First-principles data

At the PBE level, InLuO3 (space group R32) (on the lattice of GaLuO3) (remark: without LO-TO splitting) shows a highest zone-center phonon of 691 cm⁻¹.

According to PBE, cotunnite HfO2 ((010) biaxial strain, ε = +1%) (remark: without LO-TO splitting) has a highest zone-center phonon of 669 cm⁻¹. Measurements on unstrained HfO2 (monoclinic, P21/c) find a highest zone-centre phonon of 774 cm⁻¹ (highest Raman-active mode, Raman spectroscopy).

At the GFN1-xTB (tight binding) level, Ge3Si (space group No. 164) ((11-20) biaxial strain, ε = +2%) (remark: without LO-TO splitting) shows a highest zone-center phonon of 313 cm⁻¹.

At the PBEsol level, WO3 (space group Pm-3m) (-1% uniaxial strain along [110]) (remark: without LO-TO splitting) shows a highest zone-center phonon of 580 cm⁻¹.